{"compound": "Y3AuS6", "space_group": "No. 2", "method": "DFT (r2SCAN)", "theoretical lowest direct bandgap [eV]": 1.04, "theoretical Eg^SOC [eV]": 0.94}